Calculated properties

Task: estimate the PBEsol result for Al2C2CrNb3 [P3m1, No. 156].
Answer: bulk modulus 186 GPa

Q: What does MACE-MPA-0 (machine-learned potential) give for LaSe4Sr3 [Cmmm, No. 65]?
A: The bulk modulus is 46 GPa.

Q: What does MACE-MPA-0 (machine-learned potential) give for CoNi2Ag3Al6 [Pm]?
A: The bulk modulus is 123 GPa.

Task: estimate the SevenNet-l3i5 (machine-learned potential) result for AlMg2O6V [R3, No. 146].
Answer: bulk modulus 154 GPa

Q: What does MACE-MPA-0 (machine-learned potential) give for LiNOSn [Pmmn, No. 59]?
A: The bulk modulus is 110 GPa.

Q: What does rev-vdW-DF2 give for Hf2PtS6 [R-3] (on the lattice of Hf2PtSe6)?
A: The bulk modulus is 14 GPa.

Q: What does PET-OMAD-S (machine-learned potential) give for La4Sn3 [R-3] (on the lattice of La4Zn3)?
A: The bulk modulus is 99 GPa.

Q: What does PET-MAD-S 1.6 (machine-learned potential) give for OSZn2 [I-42d, No. 122]?
A: The bulk modulus is 109 GPa.

Q: What does r2SCAN give for CsSrBi [P4/nmm] (at 3 GPa)?
A: The bulk modulus is 27 GPa.

Q: What does r2SCAN give for F2OTa [P4/mmm, No. 123]?
A: The bulk modulus is 154 GPa.

Q: What does PBEsol give for NiPtZn7 [Fmm2, No. 42]?
A: The bulk modulus is 127 GPa.

Q: What does PET-MAD-S 1.6 (machine-learned potential) give for AlInY [P-62m, No. 189]?
A: The bulk modulus is 57 GPa.

Q: What does PET-OMat-S (machine-learned potential) give for CoMoTaTi [Imm2, No. 44]?
A: The bulk modulus is 180 GPa.

Q: What does PBEsol give for CoPt3 [I4/mmm, No. 139]?
A: The bulk modulus is 267 GPa.

Q: What does r2SCAN give for Au3Cu4In2 [C2/m]?
A: The bulk modulus is 131 GPa.

Q: What does SevenNet-0 (machine-learned potential) give for IrKS2 [P-3m1, No. 164]?
A: The bulk modulus is 58 GPa.

Q: What does HSE06 give for Al5CoPt4 [P4/mmm, No. 123]?
A: The bulk modulus is 185 GPa.

Q: What does PET-OMat-S (machine-learned potential) give for Ge2Mo2W [P4/mbm, No. 127]?
A: The bulk modulus is 202 GPa.

Q: What does PET-OMat-S (machine-learned potential) give for Al5CoNi [R3m, No. 160]?
A: The bulk modulus is 109 GPa.

Task: estimate the PET-OMat-S (machine-learned potential) result for Co2GaGe [Fm-3m, No. 225] (constrained to the Co2AlGe lattice).
Answer: bulk modulus 177 GPa

Task: estimate the r2SCAN result for CoIn6La [P4/mmm, No. 123].
Answer: bulk modulus 67 GPa

Q: What does MACE-MPA-0 (machine-learned potential) give for Na2NiO3 [C2/m] (on the lattice of Na2PdO3)?
A: The bulk modulus is 41 GPa.

Task: estimate the rVV10 result for S4Se4TiW3 [P3m1, No. 156].
Answer: bulk modulus 52 GPa

Q: What does PET-MAD-S 1.6 (machine-learned potential) give for Au2In3Sb5 [C2/m, No. 12]?
A: The bulk modulus is 54 GPa.

Task: estimate the r2SCAN result for CdF6Si [R-3, No. 148].
Answer: bulk modulus 31 GPa

Task: estimate the rVV10 result for C4H15B11Br6Pb [P-1, No. 2].
Answer: bulk modulus 13 GPa

Q: What does BEEF-vdW give for V7Ag [Im-3m]?
A: The bulk modulus is 173 GPa.

Task: estimate the MACE-MPA-0 (machine-learned potential) result for FeRhZr2 [Cmmm, No. 65].
Answer: bulk modulus 140 GPa

Q: What does MACE-MPA-0 (machine-learned potential) give for AgAu2CoIn [P3m1, No. 156]?
A: The bulk modulus is 90 GPa.

Task: estimate the rev-vdW-DF2 result for In6SSe3Te2 [P3m1, No. 156].
Answer: bulk modulus 25 GPa

Q: What does PBEsol give for Ni4Si3Sn [Cmm2, No. 35]?
A: The bulk modulus is 166 GPa.

Q: What does r2SCAN give for La6LuSe8 [Fm-3m, No. 225]?
A: The bulk modulus is 63 GPa.